hydroxylated α-cristobalite SiO$_{2}$(101) (single silanols, 4.9 OH/nm²), reaction O-SiF3* + H2O → O-SiF2(OH)* + HF (co-reactant's ligand exchange; following O-H* + SiF4 → O-SiF3* + HF; the grafted Si is bonded to one O of the surface), simulation box cross-sectional area: 1.63 nm2; RPBE//r2SCAN+rVV10 (remark: not checked against measurements); E(pre-reaction complex) − E(surface) − E(gas-phase reactant) -0.40 eV; overall reaction energy ΔE (isolated reactants → isolated products) 0.30 eV; E$_{rxn}$ at the preferred site among those considered (non-interacting reactants to non-interacting products) 0.21 eV; relative energy of the adsorbed product state before desorption (separated reactants = 0) -0.04 eV; energy change on desorption of the product molecule (adsorbed → gas) 0.34 eV
H:Si(001)-2×1, reaction GeH3SiH3(g) + H* → GeH3* + SiH4(g) (exchange with a surface group; the molecule's Ge atom gives one of its own H atoms to the leaving group, and takes the surface's) at a surface Si atom, simulation box cross-sectional area: 2.36 nm2; RPBE//r2SCAN+rVV10 (remark: not checked against measurements); E(pre-reaction complex) − E(surface) − E(gas-phase reactant) 0.37 eV; overall reaction energy ΔE (isolated reactants → isolated products) -0.09 eV; relative energy of the adsorbed product state before desorption (separated reactants = 0) 0.03 eV; energy change on desorption of the product molecule (adsorbed → gas) -0.12 eV
Ge(100)-(2×1), with one Br on each dimer atom, etch step (*Ge)2(*GeBr)GeBr + HF(g) → (*Ge)2GeBrF + *GeHBr (HF breaking the Ge-Ge dimer bond), 1.28 nm² cell; HSE06-D3(BJ)//r2SCAN+rVV10 (remark: not checked against measurements); E$_{ads}$ = E(surface + reactant) − E(surface) − E(reactant) -0.18 eV; E$_{rxn}$ (product minus isolated reactants) 0.64 eV; reaction energy from separated reactants to product at the most favorable site found 0.66 eV